Formula; System; Method; Remark; Oxygen–hafnium bond length [angstrom]; Interatomic distance of the O-W bond (substrate to adsorbate) [angstrom]
am-HfO2 with a surface F concentration of 6.7 at./nm²; "surface O atom (bonded to Hf, and to W of the adsorbate; 2.6 Å below the adsorbate-free surface's top heavy atom) beside intact adsorbed WF6, adsorbate coverage of 0.84 per nm²"; r2SCAN+rVV10; "one small patch, and a learned potential made the glass; the surface is metastable, as it has a lower form; a bond of the surface opens"; 2.29; 1.80